crystal & symmetry & system & functional & remark & result \\
\hline
Ti5Mn4Co (110) surface & No. 123 & slab thickness = 8.3 Å & DFT (r2SCAN) & doubtful & mean nearest-neighbor separation 2.562 angstrom; distance between the top and bottom atomic planes of the slab 6.866 angstrom; smallest interatomic separation 2.412 angstrom \\
Ta3Nb4 (110) surface & No. 139 & slab thickness = 7.0 Å & DFT (r2SCAN) & - & mean nearest-neighbor separation 2.794 angstrom; distance between the top and bottom atomic planes of the slab 4.632 angstrom; smallest interatomic separation 2.750 angstrom \\
Y3ScAg2 (101) surface & No. 123 & slab thickness = 10.2 Å & DFT (r2SCAN) & - & mean nearest-neighbor separation 3.100 angstrom; distance between the top and bottom atomic planes of the slab 8.799 angstrom; smallest interatomic separation 2.965 angstrom \\
Sc3Te4 (001) surface & No. 12 & slab thickness = 18.8 Å & DFT (r2SCAN) & - & mean nearest-neighbor separation 2.840 angstrom; distance between the top and bottom atomic planes of the slab 18.48 angstrom; smallest interatomic separation 2.660 angstrom \\
Ru2Rh (0001) surface & No. 164 & slab thickness = 12.8 Å & DFT (r2SCAN) & - & mean nearest-neighbor separation 2.627 angstrom; distance between the top and bottom atomic planes of the slab 10.59 angstrom; smallest interatomic separation 2.626 angstrom \\
FePt4Pd & - & film, in (101) orientation,, thickness ~11 Å, Co replacing the outermost Pt atoms & DFT-PBEsol & - & mean nearest-neighbor separation 2.538 angstrom; distance between the outermost atomic planes 9.097 angstrom; minimum distance d_min from a substitution site to any atom in the rest of the slab 2.418 angstrom \\
BaGaAl (100) surface & No. 129 & slab thickness = 6.7 Å & DFT (r2SCAN) & - & mean nearest-neighbor separation 2.905 angstrom; distance between the top and bottom atomic planes of the slab 4.940 angstrom; smallest interatomic separation 2.614 angstrom \\
CdAs2 & P21/c & (100) surface, 9.6 Å film & DFT (r2SCAN) & - & mean nearest-neighbor separation 2.514 angstrom; distance between the top and bottom atomic planes of the slab 7.635 angstrom; smallest interatomic separation 2.453 angstrom \\
SrAu2Ga2Sn & - & film, in (11-20) orientation,, thickness ~9 Å, Cu replacing the outermost Au atoms & DFT-PBEsol & - & mean nearest-neighbor separation 2.651 angstrom; distance between the outermost atomic planes 6.884 angstrom; minimum distance d_min from a substitution site to any atom in the rest of the slab 2.412 angstrom \\
La6Te3SeS2 (010) surface & No. 12 & slab thickness = 6.4 Å & DFT (r2SCAN) & - & mean nearest-neighbor separation 2.993 angstrom; distance between the top and bottom atomic planes of the slab 4.849 angstrom; smallest interatomic separation 2.893 angstrom \\
MnB4 & - & film, in (010) orientation,, thickness ~11 Å, C replacing the outermost B atoms & DFT-PBEsol & - & mean nearest-neighbor separation 1.717 angstrom; distance between the outermost atomic planes 9.665 angstrom; minimum distance d_min from a substitution site to any atom in the rest of the slab 1.508 angstrom \\
ScTiPd2 (110) surface & No. 123 & slab thickness = 6.7 Å & DFT (r2SCAN) & - & mean nearest-neighbor separation 2.657 angstrom; distance between the top and bottom atomic planes of the slab 4.670 angstrom; smallest interatomic separation 2.537 angstrom \\
HfMn2P2 & - & film, in (100) orientation,, thickness ≈ 8 Å, indices referred to the ordered cell, Re substituted for the outermost Mn & DFT-PBEsol & - & mean nearest-neighbor separation 2.316 angstrom; distance between the outermost atomic planes 5.996 angstrom; minimum distance d_min from a substitution site to any atom in the rest of the slab 2.262 angstrom \\
YPd2Si (10-10) surface & No. 194 & slab thickness = 3.7 Å & DFT (r2SCAN) & - & mean nearest-neighbor separation 2.577 angstrom; distance between the top and bottom atomic planes of the slab 2.461 angstrom; smallest interatomic separation 2.554 angstrom \\
Zr6N2O (001) surface & No. 58 & slab thickness = 9.7 Å & DFT (r2SCAN) & - & mean nearest-neighbor separation 2.186 angstrom; distance between the top and bottom atomic planes of the slab 8.139 angstrom; smallest interatomic separation 2.068 angstrom \\
Zr4NO (110) surface & No. 109 & slab thickness = 10.7 Å & DFT-PBEsol & - & mean nearest-neighbor separation 2.212 angstrom; distance between the top and bottom atomic planes of the slab 9.704 angstrom; smallest interatomic separation 2.119 angstrom \\
LaBiO3 (100) surface & No. 62 & slab thickness = 6.5 Å & DFT (r2SCAN) & - & mean nearest-neighbor separation 2.141 angstrom; distance between the top and bottom atomic planes of the slab 4.992 angstrom; smallest interatomic separation 2.077 angstrom \\
FeCr2S4 (001) surface & No. 12 & slab thickness = 10.2 Å & DFT (r2SCAN) & - & mean nearest-neighbor separation 2.260 angstrom; distance between the top and bottom atomic planes of the slab 9.996 angstrom; smallest interatomic separation 2.217 angstrom \\
CaCoNiSi2 (100) surface & No. 119 & slab thickness = 3.9 Å & DFT (r2SCAN) & - & mean nearest-neighbor separation 2.350 angstrom; distance between the top and bottom atomic planes of the slab 2.284 angstrom; smallest interatomic separation 2.226 angstrom \\
HfTiNiSi2 & I-4m2 & (100) surface, 3.8 Å film & DFT (r2SCAN) & - & mean nearest-neighbor separation 2.419 angstrom; distance between the top and bottom atomic planes of the slab 3.361 angstrom; smallest interatomic separation 2.273 angstrom \\
Ti2NbIn (110) surface & No. 225 & slab thickness = 6.9 Å & DFT (r2SCAN) & - & mean nearest-neighbor separation 2.800 angstrom; distance between the top and bottom atomic planes of the slab 4.763 angstrom; smallest interatomic separation 2.753 angstrom \\
Ag2In & - & film, in (001) orientation,, t_film ≈ 12 Å, surface ∥ parent {0001}_hex, Sn replacing the outermost In & DFT-PBEsol & - & mean nearest-neighbor separation 2.908 angstrom; distance between the outermost atomic planes 9.937 angstrom; minimum distance d_min from a substitution site to any atom in the rest of the slab 2.951 angstrom \\
wurtzite AlAs (11-20) surface & No. 186 & slab thickness = 10.0 Å & DFT (r2SCAN) & - & mean nearest-neighbor separation 2.429 angstrom; distance between the top and bottom atomic planes of the slab 8.389 angstrom; smallest interatomic separation 2.391 angstrom \\
YHfNi & P4/nmm & (100) surface, 13.3 Å film & DFT (r2SCAN) & - & mean nearest-neighbor separation 2.536 angstrom; distance between the top and bottom atomic planes of the slab 11.29 angstrom; smallest interatomic separation 2.376 angstrom \\
ZrTaAg (100) surface & No. 129 & slab thickness = 6.8 Å & DFT (r2SCAN) & - & mean nearest-neighbor separation 2.819 angstrom; distance between the top and bottom atomic planes of the slab 5.315 angstrom; smallest interatomic separation 2.766 angstrom \\
Mn2Ge & I4/mmm & (100) surface, 8.8 Å film & DFT (r2SCAN) & - & mean nearest-neighbor separation 2.553 angstrom; distance between the top and bottom atomic planes of the slab 7.973 angstrom; smallest interatomic separation 2.495 angstrom \\
Hf2PtS3Se3 & Cm & sheet, 2 layers & HSE06+D3 & - & mean nearest-neighbor separation 2.499 angstrom; distance between the outermost atomic planes 9.503 angstrom; average interlayer spacing 6.133 angstrom \\
Ti5CrN6 (010) surface & No. 12 & slab thickness = 8.9 Å & DFT-PBEsol & not the ground state & mean nearest-neighbor separation 2.025 angstrom; distance between the top and bottom atomic planes of the slab 7.381 angstrom; smallest interatomic separation 1.973 angstrom \\
Ca3Sc2HfAs6 (010) surface & No. 12 & slab thickness = 5.9 Å & DFT (r2SCAN) & - & mean nearest-neighbor separation 2.734 angstrom; distance between the top and bottom atomic planes of the slab 4.236 angstrom; smallest interatomic separation 2.639 angstrom \\
IrNi5 & Cm & (010) surface, 5.1 Å film & DFT-PBEsol & - & mean nearest-neighbor separation 2.404 angstrom; distance between the top and bottom atomic planes of the slab 3.735 angstrom; smallest interatomic separation 2.378 angstrom \\
Pd6Cu2Ge (10-10) surface & No. 189 & slab thickness = 12.5 Å & DFT (r2SCAN) & - & mean nearest-neighbor separation 2.541 angstrom; distance between the top and bottom atomic planes of the slab 10.82 angstrom; smallest interatomic separation 2.471 angstrom \\
ilmenite-type MgGeO3 & R-3 & (10-11) surface, 12.3 Å film & hybrid DFT (HSE06) & - & mean nearest-neighbor separation 1.858 angstrom; distance between the top and bottom atomic planes of the slab 11.79 angstrom; smallest interatomic separation 1.724 angstrom \\